First-principles data

formula, case, method, remark, result
a-In-Zn-O (cation ratio In:Zn = 5:1), "O atom (bonded to 3 In; 2.99 Å from the defect) at interstitial H (charge -1; as a hydroxyl; nearest metals In at 2.7 Å, In at 2.7 Å, In at 2.9 Å, In at 3.3 Å and In at 3.3 Å)", HSE06 on r²SCAN geometries, "such values missed their lab check; a learned potential made the glass; metals trap two of the electrons, and in HSE06 such forms are almost never as stable as charge +1; includes a lasting rearrangement of the glass", ¹⁷O quadrupolar coupling constant C_Q 3.73 MHz
a-In–Ga–Zn–O with cation ratio In:Ga:Zn = 1:2:1, "O atom (neighbours Ga at 1.86 Å (which has 4 O), Ga at 1.87 Å (5 O), Zn at 2.13 Å (4 O), In at 2.57 Å (7 O); 2.49 Å from the defect) at interstitial H (charge -1; as H on metal; nearest metals Zn at 1.7 Å, Ga at 1.9 Å, Zn at 2.4 Å, Ga at 2.5 Å and In at 3.4 Å)", DFT (r2SCAN), such values missed their lab check; a learned potential made the glass; usually not the lowest form at this charge, ¹⁷O quadrupolar coupling constant C_Q 2.81 MHz; quadrupolar asymmetry parameter η_Q 0.75
amorphous In-Ga-Zn oxide (In:Ga:Zn = 3:1:1), "O atom (bonded to 1 In, 1 Ga and 1 Zn at 1.82 to 2.09 Å) (the higher in coupling of 2 such), defect-free, quenched sample 8", DFT (r2SCAN), such values missed their lab check; a learned potential made the glass, ¹⁷O quadrupolar coupling constant C_Q 4.68 MHz; quadrupolar asymmetry parameter η_Q 0.65
a-In–Ga–Zn–O with cation ratio In:Ga:Zn = 1:4:1, "O atom (bonded to 3 Ga; 3.74 Å from the defect) at an O vacancy holding two H (charge +2; as one H on metal and a hydroxyl; the missing O was bonded to 2 Ga and 1 Zn; nearest metals Ga at 1.9 Å, Ga at 2.2 Å, Zn at 2.6 Å, Ga at 3.0 Å and Ga at 3.6 Å)", DFT (r2SCAN), such values missed their lab check; a learned potential made the glass, ¹⁷O quadrupolar coupling constant C_Q 5.28 MHz; quadrupolar asymmetry parameter η_Q 0.21